Computed values

Calculations on B on Al's site next to Sc on Al's site in wurtzite AlN (P63mc) (charge +1, spin 1/2, about Cs symmetry, nucleus: Al with 4 N at 1.87 to 1.93 Å, 1.93 Å from the atom with the most spin) with PBEsol on HSE06 geometries (remark: the isotropic part lacks core polarization) yield an isotropic ²⁷Al hyperfine coupling a of -19.7 MHz and an axial ²⁷Al hyperfine coupling b (A∥ = a + 2b) of 0.98 MHz.
Calculations on the (Zr(Al) + Zn(Al)) complex in alpha-Al2O3 (R-3c) (charge -1, spin 1/2, about C1 symmetry, nucleus: Al with 6 O at 1.81 to 2.00 Å, 3.29 Å from the atom with the most spin) with HSE06 (remark: the isotropic part lacks core polarization) yield an isotropic ²⁷Al hyperfine coupling a of 15.8 MHz and an axial ²⁷Al hyperfine coupling b (A∥ = a + 2b) of 0.79 MHz.